Simulation summary

crystal & space group & method & result \\
\hline
K2NiF4-type Rb2ZnF4 & I4/mmm & r2SCAN & theoretical direct band gap 6.41 eV \\
ZnInF4 & P1 & HSE06 & theoretical direct band gap 4.00 eV; bandgap calculated with spin–orbit coupling (SOC) 3.71 eV \\
LaAgOTe & P4/nmm & HSE06 & theoretical direct band gap 2.40 eV; bandgap calculated with spin–orbit coupling (SOC) 2.14 eV; theoretical min. direct gap (incl. SOC) 2.14 eV \\
antimony(III) sulfate & R-3 & HSE06 & theoretical direct band gap 5.79 eV; bandgap calculated with spin–orbit coupling (SOC) 5.67 eV; theoretical min. direct gap (incl. SOC) 5.68 eV \\
RbK3Mg2Ge2 & Pm & r2SCAN & theoretical direct band gap 0.45 eV \\
C6H11Cl5OZr & P-1 & HSE06 & theoretical direct band gap 4.80 eV; bandgap calculated with spin–orbit coupling (SOC) 4.74 eV \\
AgIn2PSe2 & I-4m2 & HSE06 & theoretical direct band gap 0.86 eV; bandgap calculated with spin–orbit coupling (SOC) 0.81 eV \\
LaY3(BO3)4 & R32 & HSE06 & theoretical direct band gap 6.45 eV; bandgap calculated with spin–orbit coupling (SOC) 6.38 eV \\
C13H12O2S2 & P2_1 & HSE06 & theoretical direct band gap 3.58 eV; bandgap calculated with spin–orbit coupling (SOC) 3.58 eV \\
Li2Mo3S4 & P1 & HSE06 & theoretical direct band gap 2.29 eV; bandgap calculated with spin–orbit coupling (SOC) 2.15 eV \\
C12H22Cl2CoN2O12 & P-1 & HSE06 & theoretical direct band gap 3.90 eV \\
SrLa3Ti4O12 & P1 & HSE06 & theoretical direct band gap 1.72 eV \\
cobalt dioxide & C2/m & HSE06 & theoretical direct band gap 2.33 eV \\
Rb5InBr6 & C2/m & r2SCAN+rVV10 & theoretical direct band gap 3.87 eV \\
LiGaThCl6 & P-31c & HSE06 & theoretical direct band gap 4.69 eV; bandgap calculated with spin–orbit coupling (SOC) 4.45 eV; theoretical min. direct gap (incl. SOC) 4.66 eV \\
CuNiGaF6 & P-31c & HSE06 & theoretical direct band gap 2.32 eV \\
BaOsO5 & Imm2 & r2SCAN & theoretical direct band gap 1.66 eV; bandgap calculated with spin–orbit coupling (SOC) 1.62 eV \\
Cs2CuRuCl6 & P-3m1 & HSE06 & theoretical direct band gap 1.56 eV \\
LiMn3CrO8 & R3m & HSE06 & theoretical direct band gap 2.59 eV \\
OsF7 & P-1 & HSE06 & theoretical direct band gap 1.58 eV \\
Ag3SbSe4 & I-42m & HSE06 & theoretical direct band gap 0.51 eV; bandgap calculated with spin–orbit coupling (SOC) 0.42 eV; theoretical min. direct gap (incl. SOC) 0.42 eV \\
Cs2ReI2Br4 & I4/mmm & HSE06 & theoretical direct band gap 2.67 eV \\
KAuBr4 & P21/c & r2SCAN+rVV10 & theoretical direct band gap 0.96 eV; bandgap calculated with spin–orbit coupling (SOC) 0.93 eV \\
CaBeTeO5 & C2/c & r2SCAN & theoretical direct band gap 3.44 eV; bandgap calculated with spin–orbit coupling (SOC) 3.45 eV \\